When cubic SnIn4NaSb3 [#215] is calculated with r²SCAN+rVV10, the mean atomic volume is 32.6 A^3/atom.
When rhombohedral Ni9Ti2Si (02-21) [#166] (spin polarisation off) is calculated with r²SCAN, the workfunction is 4.65 eV.
When hexagonal Ga2Hf2N [#194] is calculated with r²SCAN, the E_compound − E_competing phases is 144 meV per atom, the cohesive energy (E_coh) is 5.56 eV/atom and the DOS at E_F is 0.47 per eV per atom.
When hexagonal Sc3CuO5 [#194] is calculated with r²SCAN, the mean atomic volume is 11.0 A^3/atom.
When VCu [P4/mmm] is calculated with r²SCAN, the ρ_calc is 7.50 g/cc, the E_compound − E_competing phases is 35 meV per atom, the cohesive energy (E_coh) is 4.25 eV/atom and the DOS at E_F is 0.73 per eV per atom.
We ran r²SCAN on ZrRu2O5 [Pmn21] and found that its net magnetization is 0.00 μB per atom.
We ran r²SCAN+rVV10 on Ag2MnSe3S [Pmn21] and found that its largest local moment is 4.12 μ_B, its volume magnetization μ_0M is 0.00 T, its absolute DOS spin polarization at E_F is 0.00 % and its magnetic energy difference ΔE = E_other − E_FM (lowest-energy other order) is -187 meV per magnetic atom.
When tetragonal Ru3MnSi6 [#116] (double counting: fixed, bands: r2scan, kelvin: 600) is calculated with r²SCAN+DMFT at 600 K with a fixed double counting, the magnetic-ion share of the DMFT DOS at the gap edge where that share is smaller (0 if gapless or if a wide band sets the gap) is 0.00 %.
When orthorhombic CuMn2 [#70] is calculated with r²SCAN, the ρ_calc is 7.13 g/cc, the E_compound − E_competing phases is 98 meV per atom, the cohesive energy (E_coh) is 3.47 eV/atom and the DOS at E_F is 0.23 per eV per atom.
We ran r²SCAN+rVV10 on rhombohedral MnNiS2 [#160] and found that its mean atomic volume is 15.8 A^3/atom.
We ran r²SCAN on monoclinic Zn5N3 [#12] and found that its ΔE_f is 0.00 eV/atom.
When monoclinic Sc2GeSe5 [#14] is calculated with r²SCAN+rVV10, the net magnetization is 0.00 μB per atom.
We ran r²SCAN on monoclinic AlGaScFeN4 [#8] and found that its ρ_calc is 4.77 g/cc, its E_compound − E_competing phases is 25 meV per atom, its cohesive energy (E_coh) is 5.41 eV/atom and its DOS at E_F is 0.07 per eV per atom.
When MnSnO4 [I41md] is calculated with r²SCAN, the ΔE_f is -1.87 eV/atom.
We ran r²SCAN on Ni3Pd13 [Amm2] and found that its ρ_calc is 11.28 g/cc, its E_compound − E_competing phases is 20 meV per atom, its cohesive energy (E_coh) is 4.20 eV/atom and its DOS at E_F is 0.86 per eV per atom.
When monoclinic Mg4B3H4O6F [#14] is calculated with HSE, the calculated band gap is 5.66 eV.
When orthorhombic Cr6B [#47] is calculated with r²SCAN, the mean atomic volume is 11.7 A^3/atom.
We ran r²SCAN+U+rVV10 on monoclinic Ta2Fe4O9 [#5] and found that its shear modulus of elasticity is 53 GPa and its Young's modulus E is 143 GPa.
We ran r²SCAN+U on LaMoO3 [R-3c] and found that its mean atomic volume is 13.4 A^3/atom.
When triclinic CaC2 [#2] is calculated with r²SCAN, the ΔE_f is -0.14 eV/atom. When CaC2 (C11, I4/mmm) is measured, the formation enthalpy is -59.8 kJ/mol (298 K).
We ran r²SCAN on the (100) surface of KNaMo2O6 [P4/mmm] and found that its E_surf is 0.97 J/m².
We ran r²SCAN on tetragonal Mn4LuSi2 [#136] and found that its shear modulus of elasticity is 63 GPa and its Young's modulus E is 148 GPa.
When BiRh3S6 [R-3] is calculated with r²SCAN+rVV10, the ΔE_f is -0.51 eV/atom.
When cubic Mn3CuLiSe4 [#215] is calculated with r²SCAN, the ΔE_f is -0.88 eV/atom.
We ran r²SCAN+U on monoclinic NiYO2 [#12] and found that its ρ_calc is 4.85 g/cc and its E_compound − E_competing phases is 298 meV per atom.
We ran r²SCAN on monoclinic MoV4S8 [#8] and found that its calculated band gap is 0.00 eV.
When cubic NbFeTe [#216] is calculated with r²SCAN, the ρ_calc is 8.69 g/cc, the E_compound − E_competing phases is 448 meV per atom, the cohesive energy (E_coh) is 4.37 eV/atom and the DOS at E_F is 0.80 per eV per atom.
We ran r²SCAN+U+rVV10 on monoclinic CoCu2SbO5 [#8] (remark: the magnetic order is undecided) and found that its net magnetization is 0.08 μB per atom.
We ran a test of r²SCAN+U's magnetic order (no splitting calculated) on ludwigite-type NiCoFeO5B and found that its mean AM spin splitting at the HSE06 level is 0.000 eV.
We ran r²SCAN+rVV10 on monoclinic Ni4CuSe5 [#15] and found that its mean atomic volume is 16.0 A^3/atom.
We ran r²SCAN+U on cubic Ge3MoO6 [#206] and found that its largest local moment is 1.84 μ_B, its volume magnetization μ_0M is 0.00 T and its magnetic energy difference ΔE = E_other − E_FM (lowest-energy other order) is -4 meV per magnetic atom.
When orthorhombic VCa5P4 [#26] is calculated with r²SCAN, the net magnetization is 0.00 μB per atom.